Computed values

When a neutral Ga vacancy in ScAuGa (space group P63/mmc) (36-atom cell) is calculated with HSE06, the density of states within about 0.4 eV of the Fermi energy is 0.356 states/eV per atom.

When Tl substituting for Al (7-fold site) in SrZn2Al5 (space group Immm) (1 in 20) is calculated with r2SCAN, the density of states within about 0.4 eV of the Fermi energy is 0.258 states/eV per atom.

When a Zn$_{\mathrm{Al}}$ center (site 3 of 3) in rhombohedral Cu$_4$Al$_3$ (space group #160) (with 4.76% zinc) is calculated with r2SCAN, the density of states within about 0.4 eV of the Fermi energy is 0.278 states/eV per atom.

We ran HSE06 on SrCu3O4 (space group P4/mmm) and found that its density of states within about 0.4 eV of the Fermi energy is 0.012 states/eV per atom and its largest local spin magnetic moment μ$_{spin}$ is 0.758 μB.

When a Ni$_{\mathrm{Mg}}$ center in hexagonal MgY$_2$N (space group #194) (1 out of 8) is calculated with r2SCAN+rVV10, the density of states within about 0.4 eV of the Fermi energy is 0.781 states/eV per atom.

We ran SCAN on C15 TaCo$_2$ and found that its density of states within about 0.4 eV of the Fermi energy is 0.946 states/eV per atom, its spin polarization ratio near the Fermi energy is 13.93 % and its largest local spin magnetic moment μ$_{spin}$ is 1.400 μB.

When a Co$_{\mathrm{Al}}$ center in tetragonal Pt$_3$Al (space group #127) (1 out of 8) is calculated with HSE06, the density of states within about 0.4 eV of the Fermi energy is 0.433 states/eV per atom, the spin polarization ratio near the Fermi energy is -0.53 % and the largest local spin magnetic moment μ$_{spin}$ is 2.589 μB.

When a Nb$_{\mathrm{Ta}}$ center (site 3 of 3) in rhombohedral Ta$_6$VC$_7$ (space group #166) (with 4.17% niobium) is calculated with r2SCAN+SOC (remark: doubtful: the cells may differ in a second way, such as a distortion that only some of them made, so their differences needn't come from the stated change), the density of states within about 0.4 eV of the Fermi energy is 0.336 states/eV per atom.